Sr6SiGeO2 (space group Imm2), at 1 GPa | rev-vdW-DF2 (remark: doubtful: the cell isn't fully relaxed) | theoretical band gap 0.1 eV